RPBE ΔSCF on r2SCAN+rVV10 geometries gives a surface Co atom (bonded to 9 Co, and to O and C of the adsorbate; 0.1 Å above the adsorbate-free surface's top heavy atom) beside the adsorbed product of the step W(CO)5* → W(CO)4* + CO* (earlier: W(CO)6 dissociates at its bond to CO) on bare Co(0001) surface (at a coverage of 1.19/nm²) (remark: its lab check passed, but had no case like this; the product may have lower forms; about the mean of a spin-split line) a Co 2p3/2 chemical shift referenced to the substrate's own Co 2p3/2 line of -0.17 eV.

HSE06 ΔSCF on r2SCAN+rVV10 geometries gives a Co atom (in a molecule with no bond to the surface; bonded to 5 C and Co; one of 2 alike) of intact adsorbed dicobalt hexacarbonyl tert-butylacetylene on α-cristobalite SiO2(101) surface with 4.9 single silanol groups per nm² (at a coverage of 0.61/nm²) (remark: not checked against measurements; less sure for a transition metal in a compound) a core-level Co 2p3/2 binding-energy shift (relative to Co bonded to 5 C and Co in gaseous CCTBA) of -0.34 eV.

r2SCAN ΔSCF on r2SCAN+rVV10 geometries gives a surface Co atom (bonded to 7 Si, and to P of the adsorbate; 2.0 Å below the adsorbate-free surface's top heavy atom) beside reacted PCl3 (split into P (on Co and Si), 2 × Cl (on Si) and Cl (on Co and Si)) on adsorbate-free (111) surface of CoSi2 with Si/Co/Si as its top three atomic layers (at a coverage of 0.91/nm²) (remark: its lab check passed, but had no case like this; other products may be lower) a Co 2p3/2 chemical shift referenced to the substrate's own Co 2p3/2 line of -0.04 eV, a Co 2p3/2 core-level shift excluding final-state screening, relative to the same line of the substrate of 0.33 eV and a ΔBE_final(Co 2p3/2) vs. substrate peak of -0.37 eV.